Calculated properties

1. InBiS2 (P3m1): r²SCAN calculated electronic band gap 1.22 eV